Computed values

According to TM, A15 PtV3 (space group Pm-3n) (ε_[110] = -0.75%, uniaxial) has a calculated energy gap of 0.00 eV. When unstrained PtV3 (A15, Pm-3n) is measured, the band gap is 0 eV (a metal, no gap).

At the DFT-r2SCAN level, Hg3MgS2Te2 (space group Pm) ((001) plane strained biaxially by -0.8%) shows a maximum first-shell bond length around magnesium of 2.429 Å and a (001) out-of-plane strain of 0.945 %.

According to DFT-HSE06, SnLaN2I (space group P2_1/m) (at a pressure of 2 GPa) has a calculated E_g (direct) of 2.515 eV.

At the DFT-PBEsol level, Cu3Y2LaO6 (space group C2/m) shows a V/N of 15.9 Å³ per atom.

According to DFT-HSE06, NiMo (space group P4/mmm) has a calculated energy gap of 0.00 eV.

At the DFT-r2SCAN level, SnCaF6 (space group P312) (remark: without LO-TO splitting) shows an ω_max(Γ) of 595 1/cm.

According to DFT-r2SCAN, HgCd5S4Se2 (space group P-3m1) (remark: doubtful) has a DOS within ~0.4 eV of E_F of 0.185 states/eV per atom.

According to DFT-PBEsol, TaLa2NaS5O (space group P1) has a formation energy from the elements of -1.86 eV/atom.